[GFN1-xTB (tight binding)] trigonal W3NbSSe7 (space group P3m1): DOS within ~0.4 eV of E_F = 0.326 states/eV per atom
[DFT (r2SCAN)] monoclinic W5Cr2 (space group C2/m), +2.4% (010) biaxial strain, out-of-plane dimension fixed: average nearest-neighbor distance ⟨d_NN⟩ = 2.692 Å, minimum first-shell coordination distance d_min of W = 2.676 Å, longest center-to-vertex distance in the W coordination polyhedron = 3.215 Å